* InMe3 adsorbed on hydroxylated monoclinic ZrO2(-111), with 4.5 bridging OH per nm², undissociated, 0.75 molecules/nm²: r2SCAN+rVV10 (remark: a bond of the surface opens) shortest C-Zr bond length between adsorbate and surface 2.79 Å, shortest H-Zr bond length between adsorbate and surface 2.35 Å, shortest In-O bond length between adsorbate and surface 2.23 Å, largest Δr(In–C) upon adsorption 0.091 Å